We ran transition-state theory on rev-vdW-DF2//r²SCAN+rVV10 on the reaction O-H* + Ta(NMe2)5 → O-Ta(NMe2)4* + HNMe2 (Ta(NMe2)5 = pentakis(dimethylamido)tantalum) on methylated amorphous SiO2 (a model of SiOCH), with 2.8 Si-CH3 and 1.4 OH per nm² (1.45 nm² cell, gas at 10 Pa) (remark: this method missed its lab check on sticking probabilities; one patch of a glass that a learned potential made; the slab may have a lower form) and found that its log kb (base 10, backward reaction, s⁻¹) at 250 °C is 9.6 and its log10 of the reaction probability at 250 °C is 0.0.
When the reaction [C6H13S]* + RuO4 → [C6H13S]ORuO3* at a full inhibitor layer of hexanethiol (bound by HexSH → C6H13S* + ½ H2; 5.7 per nm²) on bare Ru(0001) slab (1.57 nm² surface unit cell, gas-phase pressure of 10 Pa) is calculated with transition-state theory on optB88-vdW//r²SCAN+rVV10 (remark: not checked against measurements; each molecule is taken to wait as the bound ion; from a constrained structure, not a true saddle; the top may be a constrained point on the way into the layer; with estimated vibrations), the log kb (base 10, backward reaction, s⁻¹) at 250 °C is 1.4 and the log10 of the reaction probability at 250 °C is -4.5.